- P42/mnm MoO2(100) on P63/mcm Ti5Si3(0001): r2SCAN+rVV10 ideal work of separation (W_sep) 3.51 J/m2, shortest interatomic distance across the interface 1.90 Å, contact potential difference 2.53 eV
- Hf3Ge2/O-terminated diamond(100) stack: r2SCAN with HSE06 band edges (remark: this method failed its lab check) Schottky barrier height for electrons 3.22 eV, Schottky barrier height for holes 2.07 eV
- interface between Ga3Cu and amorphous Al2O3: DFT-r2SCAN (remark: a learned potential made the glass) Φm of the separated electrode 4.244 eV, unrelaxed work of separation 0.662 J/m2
- interface of Mg0.9375Hg0.0625Te with InSb on a (110) InSb substrate: HSE06+SOC (remark: this method failed a lab check: barrier for electrons) ΔEc (InSb relative to Mg0.9375Hg0.0625Te) -1.222 eV